{"compound": "Mg2Sc3Ag", "space_group": "P4/mmm", "system": "Li substituting for Ag, 11.1% Li", "method": "vdW-DF3-opt1", "density of electronic states g(E) within roughly 0.4 eV on either side of the Fermi level [states/eV per atom]": 1.122}
{"compound": "K₂CaCdSb₂", "space_group": "P4̄m2", "system": "bismuth-for-cadmium substitution (Bi_Cd), 1 in every 4 substituted", "method": "TM", "remark": "doubtful: it includes the strain energy of another functional's geometry", "substitution energy E_sub [eV]": 1.11}
{"compound": "Sr₂Zn₂Sb₂O", "space_group": "P6₃/mmc", "system": "neutral strontium-site vacancy (V_Sr) (3-fold site), 42-site supercell", "method": "r2SCAN", "average nearest-neighbor outward relaxation at the defect site [Å]": 0.257, "greatest distance moved by any host atom [Å]": 0.316}
{"compound": "CuAu-ordered CuInS₂", "system": "molybdenum-for-indium substitution (Mo_In), 1 in every 8 substituted", "method": "BLYP", "M_tot per cell [μ_B]": 1, "maximum local spin moment [μ_B]": 0.721}